Compound, Space group, Functional, Remark, E_f [eV per atom]
C12H10AgN12, P-1, HSE06+D3(BJ), doubtful: it includes the strain energy of another functional's geometry, 0.14